First-principles data

crystal; space group; method; result
monoclinic Ba₃SrMg₄F₁₆; Cm, No. 8; Boltzmann equation in r²SCAN; "Wigner coherence term as a fraction of the total lattice thermal conductivity at 300 K (r2SCAN, Boltzmann transport) 50.00 %; highest-to-lowest directional ratio of lattice thermal conductivity κ_l at 300 K obtained by solving the BTE with r2SCAN force constants 1.30; lowest principal lattice thermal conductivity at 300 K from the phonon Boltzmann equation with r2SCAN force constants 1.03 W/mK; average phonon linewidth-to-frequency ratio at 300 K from the Boltzmann transport equation with r2SCAN 7.90 %; avg. lattice thermal conductivity (LTC) at 300 K with the r2SCAN meta-GGA 1.23 W/mK"
trigonal ordered ZnSe₀.₅S₀.₅; P3m1, No. 156; Boltzmann equation in r²SCAN+rVV10; "Wigner coherence term as a fraction of the total lattice thermal conductivity at 300 K (r2SCAN, Boltzmann transport) 0.39 %; highest-to-lowest directional ratio of lattice thermal conductivity κ_l at 300 K obtained by solving the BTE with r2SCAN force constants 1.01; lowest principal lattice thermal conductivity at 300 K from the phonon Boltzmann equation with r2SCAN force constants 18.40 W/mK; average phonon linewidth-to-frequency ratio at 300 K from the Boltzmann transport equation with r2SCAN 1.53 %; direction-averaged lattice thermal conductivity κ_L at 300 K from dispersion-corrected r2SCAN 18.48 W/mK"